Computed values

Formula	Symmetry	System	Method	Strain normal to the (001) plane [%]
LaOsSi<sub>3</sub>	No. 107	-1% equibiaxial strain in (001)	r2SCAN	0.726
δ′-Ti<sub>2</sub>N	-	+2% equibiaxial strain in (001)	r2SCAN	-1.209
ordered LiCl<sub>0.5</sub>I<sub>0.5</sub>	No. 122	-3% equibiaxial strain in (001)	r2SCAN	3.704
Ba<sub>2</sub>HfSe<sub>4</sub>	No. 139	+1.5% equibiaxial strain in (001)	HSE06	-0.835
Cd2Hg2ZnS5	I-4m2	-0.5% biaxial strain in the (001) plane	HSE06	0.672
K<sub>2</sub>BeGeTe<sub>4</sub>	No. 82	+3% equibiaxial strain in (001)	r2SCAN	-3.804
BaInGa<sub>3</sub>	No. 119	+1% equibiaxial strain in (001)	r2SCAN	-0.796
ZnAlBO4	I-4	+1.6% biaxial strain in the (001) plane	r2SCAN	-2.070